[PBEsol] KLiZnO2 in C2/m, no. 12, +3.6% uniaxial strain along [001], other dimensions held: σ (uniaxial, tension positive) = 3.937 GPa
[r2SCAN] RaPbCl6 in R-3, no. 148: V/N = 28 Å3/atom
[LDA] TaVSSe3 in P3m1, no. 156: density of states N(E) averaged over approximately E_F ± 0.2 eV = 0.661 states/eV per atom, max. atomic spin moment m_s = 0.000 Bohr magnetons
[PBEsol] Sr2IrPtSi2 in P-4m2, no. 115, +1.8% shear strain between [100] and [001]: calculated energy band gap = 0.0 eV